Calculated properties

Ba1 Cd1 Ge1 (space group P6<sub>3</sub>/mmc) | r²SCAN | shear modulus 28.7 GPa | Young modulus 69.5 GPa | Poisson ratio 0.21 | D<sub>calc</sub> 5.83 g cm⁻³ | bulk modulus of elasticity 38.6 GPa | elastic anisotropy index Aᵁ 0.36
O13 V7 (space group P1) | r2SCAN+U | shear modulus 98.1 GPa | Young modulus 252 GPa | Poisson ratio 0.29 | D<sub>calc</sub> 4.65 g cm⁻³ | bulk modulus of elasticity 196 GPa | elastic anisotropy index Aᵁ 0.28
Ba2CaS3 (space group Immm) | r2SCAN+rVV10 | shear modulus 29.4 GPa | Young modulus 73.7 GPa | Poisson ratio 0.25 | D<sub>calc</sub> 3.87 g cm⁻³ | bulk modulus of elasticity 49.7 GPa | elastic anisotropy index Aᵁ 0.71
K<sub>2</sub>C<sub>2</sub>O<sub>4</sub> (potassium oxalate) (space group Pbam) | r²SCAN | shear modulus 11.7 GPa | Young modulus 31.7 GPa | Poisson ratio 0.36 | D<sub>calc</sub> 2.43 g cm⁻³ | bulk modulus of elasticity 35.4 GPa | elastic anisotropy index Aᵁ 10